Calculated properties

compound, space group, case, functional, energy measured from that of the P4/mmm ordering with an unlike-pair fraction of 0% [meV per atom]
TaVIr2, #123, "ordering with P4/mmm symmetry, 100% of pairs unlike", RPA@r2SCAN, 0.576